compound	symmetry	system	theory	remark	result
A15 Cr3Rh	Pm-3n, no. 223	-	revTPSS	-	mean density of states in a window of roughly ±0.4 eV centred on EF 1.446 states/eV per atom
LaIr2AsSi	I4mm	-	DFT (r2SCAN)	-	calculated band gap Eg 0.00 eV
LaYCd6	P4/mmm	1 + 1 superlattice	hybrid DFT (HSE06)	-	mean density of states in a window of roughly ±0.4 eV centred on EF 0.302 states/eV per atom
Rb2TiCl5	P4/mmm	-	hybrid DFT (HSE06)	-	total magnetic moment per atom 0.12 Bohr magnetons per atom
3R-MoS2	R3m, no. 160	-	PBEsol+DMFT	-	largest lasting magnetic moment of any d shell in the paramagnetic regime 0.022 Bohr magnetons; largest unscreened (instantaneous) d-shell local moment 1.725 Bohr magnetons
W2Rh4CuNi	P4/mmm, no. 123	SL with (m, n) = (1, 1)	PET-OMat-S (machine-learned potential)	-	arithmetic mean of the Voigt and Reuss shear moduli 114.9 GPa; VRH Young's modulus 300.4 GPa; isotropic Poisson ratio (VRH) 0.307; polycrystalline longitudinal sound velocity 5.516 km/s; transverse elastic wave velocity in the polycrystal 2.911 km/s; Debye temperature from elastic constants 404.0 K
BiInAsP	R3m, no. 160	SL with (m, n) = (1, 1)	PET-OMAD-S (machine-learned potential)	-	arithmetic mean of the Voigt and Reuss shear moduli 24.99 GPa; VRH Young's modulus 66.05 GPa; elastic stiffness coefficient c11 81.12 GPa; elastic stiffness coefficient c12 44.45 GPa; elastic stiffness coefficient c13 47.55 GPa; elastic stiffness coefficient c33 127.5 GPa
MnTe	Fm-3m	-	TM	not the ground state	total magnetic moment per atom 2.28 Bohr magnetons per atom